Al5N2As3 (R3m) | PET-OMat-S (machine-learned potential) | lowest ω$_{opt}$(Γ) (< 0 if imaginary): 55.04 cm-1
HgZn7S4Se4 (P3m1) | r²SCAN | lowest ω$_{opt}$(Γ) (< 0 if imaginary): 17.96 cm-1
BaPdGe3 (I4mm), at 2 GPa | optB88-vdW | lowest ω$_{opt}$(Γ) (< 0 if imaginary): 91.08 cm-1
I$_6$KLaNa$_2$ (R3, rhombohedral) | PET-MAD-S 1.6 (machine-learned potential) | lowest ω$_{opt}$(Γ) (< 0 if imaginary): 32.31 cm-1
PdTa$_3$Zn$_2$ (P4/mmm, tetragonal) | r²SCAN | lowest ω$_{opt}$(Γ) (< 0 if imaginary): 79.08 cm-1
BCo$_2$Ga$_2$La (P4/mmm, tetragonal), +2.25% shear strain between [100] and [001] | GGA-PBEsol | lowest ω$_{opt}$(Γ) (< 0 if imaginary): 109.4 cm-1
AgHfPdSn (F$\bar{4}$3m, cubic), on the lattice of HfPdAgAl | GGA-PBEsol | lowest ω$_{opt}$(Γ) (< 0 if imaginary): 124.0 cm-1
VMoTaO6 (P42nm) | MACE-MPA-0 (machine-learned potential) (remark: not the ground state) | lowest ω$_{opt}$(Γ) (< 0 if imaginary): 75.20 cm-1
YZn (Cmcm, orthorhombic) | HSE06 | lowest ω$_{opt}$(Γ) (< 0 if imaginary): 104.6 cm-1
Fe$_2$GaGe (Fm$\bar{3}$m, cubic) | HSE06 | lowest ω$_{opt}$(Γ) (< 0 if imaginary): 236.2 cm-1
FNS (P$\bar{4}$2$_1$c, tetragonal), at 4 GPa | HSE06+D3(BJ) | lowest ω$_{opt}$(Γ) (< 0 if imaginary): 71.25 cm-1
Cd$_4$S$_2$SeTe (P3m1, trigonal) | PET-OMat-S+D3(BJ) (machine-learned potential) | lowest ω$_{opt}$(Γ) (< 0 if imaginary): 10.80 cm-1 | κ$_l$,avg (300 K): 2.356 W m⁻¹ K⁻¹ | lattice thermal conductivity perpendicular to the c axis at 300 K: 2.647 W m⁻¹ K⁻¹ | lattice contribution to the c-axis thermal conductivity at 300 K: 1.772 W m⁻¹ K⁻¹ | average lattice thermal conductivity of the isotopically pure crystal at 300 K: 2.387 W m⁻¹ K⁻¹
TiV2Si6 (C222) | GGA-PBEsol | lowest ω$_{opt}$(Γ) (< 0 if imaginary): 137.4 cm-1 | e-ph coupling constant: 0.217 | 300 K electron mean free path: 13.67 nm
Al$_8$AsP$_7$ (F$\bar{4}$3m, cubic) | PET-MAD-S 1.6+D3(BJ) (machine-learned potential) | lowest ω$_{opt}$(Γ) (< 0 if imaginary): 91.45 cm-1 | κ$_l$,avg (300 K): 64.58 W m⁻¹ K⁻¹ | average lattice thermal conductivity of the isotopically pure crystal at 300 K: 64.58 W m⁻¹ K⁻¹
AuLaSb$_2$ (P4/nmm, tetragonal), on the lattice of LaCoSb2 | PET-OMat-S (machine-learned potential) | lowest ω$_{opt}$(Γ) (< 0 if imaginary): 51.16 cm-1
AgI (Cmme, orthorhombic) | PBEsol+D3(BJ)-ATM (remark: doubtful: it relaxed to a cell whose proportions differ from the given one's by over 8%) | lowest ω$_{opt}$(Γ) (< 0 if imaginary): -40.60 cm-1
Cs2Zn2SnTe4 (C2/m) | PET-OMAD-S (machine-learned potential) | lowest ω$_{opt}$(Γ) (< 0 if imaginary): 38.21 cm-1
TiAlH6 (R-3), on the lattice of CrAlH6 | r²SCAN (remark: doubtful: the run may have ended in a false, metastable or unconverged electronic or spin state) | lowest ω$_{opt}$(Γ) (< 0 if imaginary): -613.5 cm-1
CdSTe$_2$Zn$_2$ (I$\bar{4}$m2, tetragonal), +3% uniaxial strain along [001] | Stillinger-Weber (force field) | lowest ω$_{opt}$(Γ) (< 0 if imaginary): 69.66 cm-1
Ca$_2$LaRuSr (P4/mmm, tetragonal) | PET-OMat-S (machine-learned potential) | lowest ω$_{opt}$(Γ) (< 0 if imaginary): -76.83 cm-1
AgAlHfPd (F$\bar{4}$3m, cubic) | GGA-PBEsol | lowest ω$_{opt}$(Γ) (< 0 if imaginary): 99.96 cm-1
PtS$_3$Se$_3$Sn$_2$ (Cm, monoclinic), +2% biaxial strain in the (001) plane | r²SCAN+rVV10 | lowest ω$_{opt}$(Γ) (< 0 if imaginary): 56.31 cm-1
SrMgCdN2 (I4mm) | MACE-MPA-0 (machine-learned potential) | lowest ω$_{opt}$(Γ) (< 0 if imaginary): -224.9 cm-1
VSb2 (I4/mcm), -1% biaxial strain in the (110) plane | HISS | lowest ω$_{opt}$(Γ) (< 0 if imaginary): 123.4 cm-1
PtRuSc$_2$ (P4/mmm, tetragonal) | vdW-DF-cx | lowest ω$_{opt}$(Γ) (< 0 if imaginary): 126.1 cm-1
Ca$_2$Si$_3$ (Immm, orthorhombic) | GGA-PBEsol | lowest ω$_{opt}$(Γ) (< 0 if imaginary): 141.0 cm-1 | e-ph coupling constant: 0.692 | 300 K electron mean free path: 5.121 nm
L12 Pd$_3$Ti (Pm$\bar{3}$m, cubic) | CHGNet 0.3.0 (machine-learned potential) | lowest ω$_{opt}$(Γ) (< 0 if imaginary): 75.77 cm-1
Al$_2$PSb (R3m, rhombohedral), at 4 GPa | r²SCAN | lowest ω$_{opt}$(Γ) (< 0 if imaginary): 41.99 cm-1 | κ$_l$,avg (300 K): 25.02 W m⁻¹ K⁻¹ | lattice thermal conductivity perpendicular to the c axis at 300 K: 30.64 W m⁻¹ K⁻¹ | average lattice thermal conductivity of the isotopically pure crystal at 300 K: 25.26 W m⁻¹ K⁻¹
tetragonal scheelite BiO$_4$V | SevenNet-0 (machine-learned potential) | lowest ω$_{opt}$(Γ) (< 0 if imaginary): 56.60 cm-1
C$_3$Mo$_4$TaV (P3m1, trigonal) | GGA-PBEsol | lowest ω$_{opt}$(Γ) (< 0 if imaginary): 69.38 cm-1 | e-ph resistivity at 300 K (I ∥ ab): 13.07 micro-ohm cm | ρ$_{ph}$(300 K) along c: 21.61 micro-ohm cm | e-ph coupling constant: 0.308 | 300 K electron mean free path: 8.245 nm
Cu2HgGeTe2SSe (Cm), +2.4% uniaxial strain along [001] | r²SCAN | lowest ω$_{opt}$(Γ) (< 0 if imaginary): 26.13 cm-1
GePd$_2$SiTi$_2$ (R3m, rhombohedral) | r²SCAN | lowest ω$_{opt}$(Γ) (< 0 if imaginary): 101.9 cm-1 | κ$_l$,avg (300 K): 23.90 W m⁻¹ K⁻¹ | lattice thermal conductivity perpendicular to the c axis at 300 K: 24.75 W m⁻¹ K⁻¹ | lattice contribution to the c-axis thermal conductivity at 300 K: 22.20 W m⁻¹ K⁻¹ | average lattice thermal conductivity of the isotopically pure crystal at 300 K: 25.49 W m⁻¹ K⁻¹